Simulation summary

r2SCAN predicts that NiGe(001)/Ge(001) interface with Te substituted for Ge (1.03×10¹⁴ per cm²) (remark: the Fermi level reaches a band edge; an idealized interface; this method failed its lab check) has an electron barrier height of 0.38 eV and a Schottky barrier height for holes of -0.03 eV.
r²SCAN+rVV10 gives orthorhombic SrSnO₃(001) covered by tetragonal MoSi₂(001) (remark: this method failed a lab check: work of separation) an interface separation energy of 2.65 J/m2.
r²SCAN+rVV10 with HSE06 band edges predicts that the Mo(110)/NaF(001) interface has a ΦBn of 3.30 eV.
dielectric-dependent PBE0 gives a-Dy₀.₇Hf₀.₃O₁.₆₅ deposited on 4H-SiC (remark: a learned potential made the glass; 4f levels left out) a calculated forbidden gap width of the dielectric of 5.870 eV.
r²SCAN+rVV10 predicts that hexagonal Tm(0001) covered by cubic V(100) has an interface separation energy of 3.10 J/m2, a shortest interatomic distance across the interface of 2.79 Å and a Φ(V) − Φ(Tm) of 0.36 eV.
HSE06 + SOC predicts that the Ga0.8125Al0.1875Sb/In0.0625Al0.625Ga0.3125Sb interface (substrate: Ga0.8125Al0.1875Sb(001)) has a conduction-band edge of In0.0625Al0.625Ga0.3125Sb above that of Ga0.8125Al0.1875Sb of 0.324 eV, a valence-band edge of Ga0.8125Al0.1875Sb above that of In0.0625Al0.625Ga0.3125Sb of 0.166 eV, a calculated energy gap of Ga0.8125Al0.1875Sb of 0.791 eV and a calculated energy gap of In₀.₀₆₂₅Al₀.₆₂₅Ga₀.₃₁₂₅Sb of 1.282 eV.
r2SCAN predicts that Ir2Si on Si(001), with segregated B has an interfacial energy of 0.20 J/m2.
r²SCAN+rVV10 gives Pnna GeAsSe(001) on Pnnm FeAs2(010) an interface separation energy of 0.28 J/m2, a shortest interatomic distance across the interface of 3.33 Å and an interfacial dipole shift of -0.11 eV.
HSE06 predicts that B in place of Ge or Si at the interface of PtSi(110) on Si0.5Ge0.5(111) (1.25×10¹⁴ per cm²) (remark: an idealized interface; the same calculation in r2SCAN failed its lab check) has an interfacial segregation energy relative to bulk Si₀.₅Ge₀.₅ of -0.66 eV, an interfacial segregation energy relative to bulk PtSi of -1.02 eV and a partitioning energy (bulk PtSi minus bulk Si₀.₅Ge₀.₅) of 0.36 eV.
HSE06 + SOC predicts that the CdS/Cd₀.₄₃₇₅Mg₀.₅₆₂₅S₀.₄₃₇₅Se₀.₅₆₂₅ interface (substrate: InP(110)) has a conduction-band edge of Cd₀.₄₃₇₅Mg₀.₅₆₂₅S₀.₄₃₇₅Se₀.₅₆₂₅ above that of CdS of 0.612 eV, a valence-band edge of CdS above that of Cd₀.₄₃₇₅Mg₀.₅₆₂₅S₀.₄₃₇₅Se₀.₅₆₂₅ of 0.039 eV, a calculated energy gap of CdS of 2.087 eV and a calculated energy gap of Cd₀.₄₃₇₅Mg₀.₅₆₂₅S₀.₄₃₇₅Se₀.₅₆₂₅ of 2.737 eV.
r²SCAN with HSE06 band edges predicts that ZrSi/InGaP₂(001) (remark: this method failed a lab check: a barrier's change between two contacts on one III–V crystal; this method failed a lab check: a barrier's change between two nitrides or other such compounds on Si or Ge) has a ΦBn of 0.67 eV and a ΦBp of 1.07 eV.
r²SCAN+rVV10 predicts that the Mo(110)/MgCO₃(101̄4) interface has a metal–substrate distance of 2.06 Å.
r²SCAN+rVV10 with HSE06 band edges predicts that P-3m1 Sc2C(01-11) on Pmn21 AgCd2GaS4(100) (remark: this method failed a lab check: a barrier's change between two metals on one substrate) has a ΦBn of 0.00 eV and a ΦBp of 2.23 eV.
r²SCAN with HSE06 band edges predicts that ErGa₂/6H-SiC(0001) (remark: this method failed its lab check; 4f levels left out) has a ΦBn of 1.08 eV and a ΦBp of 1.83 eV.
r²SCAN+rVV10 gives P-4m2 AlInP2(100) [zincblende (110)] on P4mm BaTiO3(110) an interface separation energy of 1.70 J/m2, a shortest interatomic distance across the interface of 1.82 Å and an interfacial dipole shift of 2.26 eV.
r²SCAN+rVV10 gives the Ag(001)/NiGe(011) interface a work of interfacial separation per unit area of 1.94 J/m2, a work of adhesion (capped at twice the metal surface energy) of 1.94 J/m2, a contact angle of 60 degrees and a metal–substrate distance of 1.64 Å.
HSE06 + SOC gives Zn0.25Cd0.75Te/Zn0.0625Cd0.9375Te on CdTe(001) a conduction-band edge of Zn₀.₀₆₂₅Cd₀.₉₃₇₅Te above that of Zn₀.₂₅Cd₀.₇₅Te of -0.062 eV, a valence-band edge of Zn₀.₂₅Cd₀.₇₅Te above that of Zn₀.₀₆₂₅Cd₀.₉₃₇₅Te of 0.043 eV, a calculated energy gap of Zn₀.₂₅Cd₀.₇₅Te of 1.287 eV and a calculated energy gap of Zn₀.₀₆₂₅Cd₀.₉₃₇₅Te of 1.268 eV.
r²SCAN with HSE06 band edges predicts that Li/H-terminated diamond(100) (remark: this method failed its lab check) has a ΦBn of 3.88 eV and a ΦBp of 1.42 eV.
r²SCAN+rVV10 with HSE06 band edges gives Fm-3m K2O(111) on F-43m AlP(111)A a valence-band edge of K₂O above that of AlP of 1.23 eV and a conduction-band edge of K₂O above that of AlP of 2.18 eV.
r²SCAN+rVV10 predicts that the Bi(0001)/ZrSi(111) interface has a work of interfacial separation per unit area of 0.89 J/m2, a contact angle of 0 degrees and a metal–substrate distance of 1.91 Å.
r²SCAN+rVV10 predicts that cubic Cu₂O(110) covered by cubic CaSe(100) has a shortest interatomic distance across the interface of 2.26 Å and an interfacial dipole shift of -0.47 eV.
r²SCAN+rVV10 with HSE06 band edges gives cubic GaAs(110) covered by tetragonal InGaAs₂(100) [zincblende (110)] (remark: not checked against measurements) a valence-band edge of InGaAs₂ above that of GaAs of 0.14 eV and a conduction-band edge of InGaAs₂ above that of GaAs of -0.61 eV.
a dielectric-dependent hybrid + SOC gives the β-AlGa0.5In0.5O3/β-Ga1.5Al0.5O3 interface (substrate: β-AlGa0.5In0.5O3(001)) (remark: this method failed a lab check: barrier for holes) a valence-band edge of β-AlGa0.5In0.5O3 above that of β-Ga1.5Al0.5O3 of -0.074 eV.
HSE06 gives tetragonal CuAlSe₂(101) covered by tetragonal ZnGeAs₂(101), lattice match 2 (remark: this method missed its lab check) a valence-band edge of ZnGeAs₂ above that of CuAlSe₂ of 0.25 eV and a conduction-band edge of ZnGeAs₂ above that of CuAlSe₂ of -1.01 eV.
r²SCAN+rVV10 gives rhombohedral CsGeI₃(112̄0) covered by cubic NiSi₂(110) a shortest interatomic distance across the interface of 2.67 Å and an interfacial dipole shift of 0.08 eV.
r²SCAN+rVV10 with HSE06 band edges predicts that tetragonal SrZnF₄(101) covered by tetragonal La₂Pd₂O₅(100) has a valence-band edge of La₂Pd₂O₅ above that of SrZnF₄ of 3.83 eV and a conduction-band edge of La₂Pd₂O₅ above that of SrZnF₄ of -0.96 eV.
r²SCAN+rVV10 predicts that R-3m Tl2O(0001) on P21/c Ca3WO6(001) has an interface separation energy of 0.48 J/m2, a shortest interatomic distance across the interface of 2.42 Å and an interfacial dipole shift of 0.94 eV.
r²SCAN+rVV10 with HSE06 band edges predicts that tetragonal LaSF(001) covered by cubic AlSb(100) has a valence-band edge of AlSb above that of LaSF of 2.22 eV and a conduction-band edge of AlSb above that of LaSF of 1.42 eV.
r²SCAN+rVV10 with HSE06 band edges predicts that the cubic NiSi₂(110)/monoclinic Al₂O₃(100) interface (remark: this method failed a lab check: a barrier's change between two metals on one substrate) has a ΦBn of 3.43 eV and a ΦBp of 3.21 eV.
r²SCAN+rVV10 predicts that the CoAl(110)/W-terminated W₂B(001) interface has a work of interfacial separation per unit area of 5.05 J/m2, a work of adhesion (capped at twice the metal surface energy) of 5.05 J/m2, a contact angle of 27 degrees and a metal–substrate distance of 2.18 Å.
r²SCAN+rVV10 predicts that cubic InAs(100) covered by cubic GaSb(100), lattice match 3 has a valence-band edge of GaSb above that of InAs of 0.61 eV. In experiments on the interface of GaSb with InAs, the valence band offset is 0.51 eV (in size, (100) face, InAs grown on GaSb at about 500 C, optical).
r²SCAN+rVV10 with HSE06 band edges gives the tetragonal Hf₃Te₂(001)/tetragonal PtS(110) interface (remark: this method failed a lab check: a barrier's change between two metals on one substrate) a ΦBn of 1.06 eV and a ΦBp of 0.51 eV.